Crystal & Space group & System & Method & Remark & Result \\
\hline
VMo2B2 & P4/mbm & (101) surface, 5.5 Å film & DFT-HSE06 & doubtful: it includes the strain energy of another functional's geometry & surface energy per unit area 3.85 J/m² \\
trigonal CdHgZnSe$_{3}$ & P3m1, No. 156 & - & DFT-r2SCAN & - & cell parameter a 4.232 Å; lattice parameter c 20.91 Å \\
tetragonal La$_{2}$Ag$_{3}$Zn$_{4}$In & P-4m2, No. 115 & neutral vacant Ag site (Va$_{\mathrm{Ag}}$) (4-fold site), 30-atom cell & BLYP & - & density of electronic states g(E) within roughly 0.4 eV on either side of the Fermi level 0.722 states/eV per atom \\
orthorhombic Al$_{2}$ZrO$_{5}$ & Cmcm, No. 63 & - & DFT-PBEsol & - & reciprocal of the direction-averaged inverse hole effective mass 1.132 m0 \\
Ta3NbCo8Ga4 & Pm-3m & - & DFT-PBEsol & - & calculated energy band gap 0.00 eV \\
orthorhombic Ti$_{4}$BN$_{2}$ & Cmcm, No. 63 & C at the N position (C$_{\mathrm{N}}$), 1 in 12 & DFT-r2SCAN & - & substitutional energy 2.01 eV \\
cubic Sc$_{4}$O & Pm-3m, No. 221 & W at the Sc position (W$_{\mathrm{Sc}}$) (12-fold site), 1 in 32 & r2SCAN+rVV10 & - & substitutional energy 0.17 eV \\
orthorhombic ordered Hf$_{0.5}$Zr$_{0.5}$IrW & Imm2, No. 44 & - & MS-B86bl & - & density of electronic states g(E) within roughly 0.4 eV on either side of the Fermi level 0.851 states/eV per atom \\
monoclinic Fe$_{3}$Pt$_{2}$Ni & C2/m, No. 12 & - & PET-OMat-S (machine-learned potential) & - & lowest zone-center optical phonon frequency (negative if imaginary) 72.22 cm^-1 \\
tetragonal V$_{2}$Mo & I4/mmm, No. 139 & (110) slab, 8.5 Å film & DFT-r2SCAN & - & density of electronic states g(E) within roughly 0.2 eV on either side of the Fermi level 1.039 states/eV per atom \\
A15 V$_{3}$Sn & Pm-3n, No. 223 & As at the Sn position (As$_{\mathrm{Sn}}$), 1 in 8 & DFT-HSE06 & - & density of electronic states g(E) within roughly 0.4 eV on either side of the Fermi level 0.786 states/eV per atom \\
tetragonal BaPd$_{2}$InAl & P4/nmm, No. 129 & (100) slab, 9.1 Å film & DFT-HSE06 & - & density of electronic states g(E) within roughly 0.2 eV on either side of the Fermi level 0.506 states/eV per atom \\
monoclinic Au$_{3}$Sn$_{2}$Ge$_{2}$ & C2/m, No. 12 & - & DFT-r2SCAN & - & atomic volume 21.9 Å³ per atom \\
Ca2Ti2SO5 & Fmm2 & - & DFT-PBEsol & doubtful & effective mass of electrons 1.84 m0 \\
orthorhombic Bi$_{3}$InSe$_{6}$ & Cmc2$_{1}$, No. 36 & (100) slab, 11.5 Å film & DFT-HSE06 & - & surface energy per unit area 0.16 J/m² \\
YBiNb2O8 & I-4 & - & SCAN+rVV10 & - & reciprocal of the direction-averaged inverse hole effective mass 1.607 m0 \\
monoclinic RuCo$_{2}$Ni$_{2}$ & C2/m, No. 12 & (100) slab, 10.8 Å film & HSE12s & doubtful & work function φ 4.29 eV \\
monoclinic AlB$_{2}$P$_{2}$As & C2, No. 5 & Sb at the P position (Sb$_{\mathrm{P}}$) (next to 2 Al and 2 B), 1 in 12 & PET-OMat-S (machine-learned potential) & - & substitutional energy 1.56 eV \\
tetragonal BaFeCoP$_{2}$ & I-4m2, No. 119 & neutral vacant Fe site (Va$_{\mathrm{Fe}}$), 25-atom cell & DFT (LDA) & - & density of electronic states g(E) within roughly 0.4 eV on either side of the Fermi level 0.604 states/eV per atom \\
rhombohedral Sr$_{3}$In$_{3}$Sn$_{2}$GeH$_{3}$ & R3, No. 146 & - & DFT-HSE06 & - & calculated energy band gap 0.88 eV \\
rhombohedral AuCuSn$_{2}$ & R-3, No. 148 & (11-20) slab, 3.7 Å film & DFT-PBEsol & - & surface energy per unit area 0.69 J/m² \\
monoclinic Au$_{6}$Cu$_{5}$In & P2/m, No. 10 & (001) slab, 19.9 Å film & r2SCAN+rVV10 & - & work function φ 5.07 eV \\
hexagonal ScSe (scandium monoselenide) & P-6m2, No. 187 & (11-20) slab, 12.6 Å film & r2SCAN+rVV10 & - & density of electronic states g(E) within roughly 0.2 eV on either side of the Fermi level 0.792 states/eV per atom \\
stannite Cu2ZnGeS4 & I-42m & Mo substituting for Cu, 1 in 10 & DFT-HSE06 & doubtful: it includes the strain energy of another functional's geometry & substitutional energy 3.33 eV \\